- atomic F adsorbed on bare CoSi2(111), ending in a Si-Co-Si trilayer, adsorbate surface density 0.91 × 10¹⁸ m⁻²: vdW-DF2 shortest interfacial F-Si bond, adsorbate F to substrate Si 1.65 Å
- atomic F adsorbed on Mo(321) precovered with 16.2 Si per nm², 1.11 nm² cell: rev-vdW-DF2 (remark: the surface itself rearranges) nearest-neighbour F_ads–Si_surf distance 1.62 Å
- atomic F adsorbed on Si(111), with one F on each top Si atom, coverage 0.87 per nm²: r2SCAN+rVV10 (remark: an idealized termination; a bond of the surface opens) shortest interfacial F-Si bond, adsorbate F to substrate Si 1.61 Å
- adsorbed atomic F on Si-terminated Mo5Si3(110): rev-vdW-DF2 nearest-neighbour F_ads–Si_surf distance 1.64 Å
- MoF6 on Si-terminated tetragonal MoSi2(112) with 9.7 preadsorbed F atoms per nm², simulation cell of 1.24 nm² in the surface plane: rev-vdW-DF2 (remark: the surface itself rearranges; the layer rearranges into a higher form than its reference, and a lower one may exist; an adsorbed state may be short-lived; may include a further rebuilding of the surface) nearest-neighbour F_ads–Si_surf distance 1.71 Å, largest Mo-F bond length inside the adsorbate 2.26 Å
- HF on clean β-Si3N4(0001), coverage 0.67 per nm², reacted: split into F (on Si) and H (on N), 1 F-H bond opened: r2SCAN+rVV10 (remark: the surface is metastable, as it has a lower form) shortest interfacial F-Si bond, adsorbate F to substrate Si 1.57 Å, shortest interfacial H-N bond, adsorbate H to substrate N 1.01 Å
- atomic F adsorbed on bare NiSi(010), in the setting Pnma, whose b is the shortest axis, adsorbate surface density 0.89 × 10¹⁸ m⁻²: RPBE (remark: the thin slab distorts; the surface is metastable, as it has a lower form) shortest interfacial F-Si bond, adsorbate F to substrate Si 1.64 Å
- adsorbed atomic F on Si-terminated Mo3Si(110): rev-vdW-DF2 nearest-neighbour F_ads–Si_surf distance 1.64 Å